First-principles data

Mg₃CdZn₃O₇ [#8], point defect V_Mg⁰ (site 3 of 3), relative to the pure elements, supercell of 28 atoms / SevenNet-0 (machine-learned potential) / E_form 7.80 eV
BaSr2CrF8 [P-1], neutral Ba-on-Sr antisite, 36-atom cell, from the pure elements / PBEsol / E_form 0.17 eV